Simulation summary

- C26H18N4Ni (Cmc21), at 6 GPa: r²SCAN+rVV10 effective mass of electrons 1.71 mₑ
- rhombohedral Ga2MgGeO6 (R3): DFT (r2SCAN) effective mass of electrons 0.29 mₑ
- C18H10Cl2O2S2 (P-1), at 2 GPa: TASK (remark: doubtful) effective mass of electrons 5.04 mₑ
- MgZnSe2 (P3m1), +1.5% uniaxial strain along [0001]: DFT (r2SCAN) effective mass of electrons 0.16 mₑ
- NaHg2GaS4 (I-42m): DFT (r2SCAN) effective mass of electrons 0.15 mₑ
- NaLi2Y3S6 (C2/m): DFT-PBEsol (remark: doubtful) effective mass of electrons 0.47 mₑ
- rhombohedral Cd4RbP2As (R-3m): mBEEF (remark: doubtful: the gap is so narrow that the bands may be inverted) effective mass of electrons 0.03 mₑ
- Hf2FePtSb2 (I-42d), +2.4% biaxial strain in the (001) plane, other dimensions held: DFT-PBEsol effective mass of electrons 0.47 mₑ
- C2H12Ga2N2 (P21/c), at 1.5 GPa: r²SCAN+D3(BJ) (remark: doubtful) effective mass of electrons 1.50 mₑ
- C2As2F12N2Te4 (P21/c), at 4 GPa: DFT (LDA) effective mass of electrons 0.94 mₑ
- monoclinic C15H7Cl2N4O2 (P2_1/c): HSE12s effective mass of electrons 0.95 mₑ
- tetragonal MnBeS2 (I-42d), pressure: 3 GPa: hybrid DFT (HSE06) effective mass of electrons 0.81 mₑ
- trigonal Al2Sr2Te5 (P-3m1), lattice parameters set to Ca2Al2Te5 values: rev-vdW-DF2 (remark: doubtful: the gap is so narrow that the bands may be inverted) effective mass of electrons 0.14 mₑ
- trigonal PbMg2S3 (P-3m1): SCAN effective mass of electrons 0.42 mₑ
- tetragonal PbBa4O5 (I4): DFT (r2SCAN) effective mass of electrons 0.71 mₑ
- cubic NbScSr2O6 (Fm-3m): LAK effective mass of electrons 0.67 mₑ
- orthorhombic Sr2Ba2NaB3N6 (Fmmm), lattice parameters set to NaSr2Pb2B3N6 values: DFT-PBEsol effective mass of electrons 0.38 mₑ
- rhombohedral Ag3Rb2CsAs2 (R-3m), under biaxial strain of -3% in the (0001) plane: DFT (r2SCAN) effective mass of electrons 0.27 mₑ
- bcc Ar: HSEsol effective mass of electrons 0.61 mₑ [expt.: Ar (solid, Fm-3m): electron mass = 0.5 m_e (from Wannier series of Xe impurity, impurity exciton spectra)]
- C5FeO5 (C2/c): mTASK (remark: doubtful) effective mass of electrons 5.09 mₑ
- rhombohedral NbSeSH (R3m), uniaxial [11-20] strain of -3%: HSE06+D3 (remark: doubtful) effective mass of electrons 0.62 mₑ
- cubic CO2 (Pa-3): DFT (LDA) effective mass of electrons 1.60 mₑ
- orthorhombic ordered Mg0.2Zn0.8Se0.8Te0.2 (Imm2): BLYP effective mass of electrons 0.11 mₑ
- rhombohedral H4MnAs3NS6 (R3): hybrid DFT (HSE06) effective mass of electrons 0.88 mₑ
- trigonal Pb3Cl4Br2 (P-3m1): DFT (LDA) effective mass of electrons 0.42 mₑ
- BeCdHgSe3 (P3m1): DFT (LDA) (remark: doubtful: the gap is so narrow that the bands may be inverted) effective mass of electrons 0.04 mₑ
- Ba2OsBiO6 (R-3): TASK effective mass of electrons 0.67 mₑ
- tetragonal SnPb4S3Se2 (I4/mmm): N12 (remark: doubtful: the gap is so narrow that the bands may be inverted) effective mass of electrons 0.14 mₑ
- monoclinic C4H5N2O3P (P2_1/c), pressure: 4 GPa: DFT (LDA) effective mass of electrons 2.01 mₑ
- CdI2-type SiS2, pressure: 8 GPa: rev-vdW-DF2 effective mass of electrons 0.31 mₑ
- monoclinic Ta2O5 (C2/m), uniaxial [001] strain of +1.6%: hybrid DFT (HSE06) effective mass of electrons 0.72 mₑ
- Pb4GeSe5 (I4): optB88-vdW effective mass of electrons 0.30 mₑ